| formula | space group | case | functional | remark | result |
|---|---|---|---|---|---|
| H/Si(100)-(2×1) at 1 ML coverage (one H on each dimerized Si) | - | band of the umbrella of CH3 bonded to O (2 modes per cell) at the reacting site after the step Si-H* + SiPh(OMe)3 → Si-SiPh(OMe)2* + MeOH, 1.2 nm² supercell | r2SCAN+rVV10 | the product may have lower forms | harmonic wavenumber of the band's lowest mode 1460 cm-1; harmonic wavenumber of the band's highest mode 1466 cm-1 |
| orthorhombic antimony selenide | Pnma | Ru in an interstitial position | r2SCAN+rVV10 | the spin is unsure; a lower state may be missing | unpaired electrons (charge +3) 1; unpaired electrons (charge +2) 0.0; unpaired electrons (charge -2) 0.0; local moment on the Ru atom (charge +3, in its PAW sphere) 0.63 μB |
| interstitial O near the interface of SiO2 on the polar faces of 4H-SiC | - | 2.2 Å into the 4H-SiC from interface 2, the C face, (000-1), of 4H-SiC against SiO2, bonded to 3 Si at charge +2, bonded to 1 C + 2 Si at charge -2 | TASK | one site in one model; includes a wider rearrangement of the stack; involves a charge that breaks a bond of the interface's own; the defect moves or rebonds away from this site; its depth differs with its charge; the same calculation in HSE06 missed its lab check | effective correlation energy U (charge +1) 0.95 eV; effective correlation energy U (charge 0) 0.91 eV |
| Mo (molybdenum) | Im-3m | interstitial B paired with Ti substituting for Mo, 108-site supercell, pair separation 4.81 Å, 1 common host neighbor, B coordinated by 6 Mo | RPBE on rescaled r2SCAN geometries | not checked against measurements; the interaction reaches far, so further shells and periodic images may matter | binding energy (positive if they attract) 0.078 eV |